formula  case  theory  remark  total electron-impact ionization cross section at 50 eV [Å²]  total electron-impact ionization cross section at 70 eV [Å²]  total electron-impact ionization cross section at 100 eV [Å²]  total electron-impact ionization cross section at 200 eV [Å²]  total electron-impact ionization cross section at 500 eV [Å²]  total electron-impact ionization cross section at 1000 eV [Å²]
gaseous Ir(acac)(chd)  name: (acetylacetonato)(1,3-cyclohexadiene)iridium  binary-encounter-Bethe (BEB) theory on G0W0 levels//ωB97X-D3(BJ)  not checked against measurements  38.8  40.8  39.6  31.5  18.5  11.2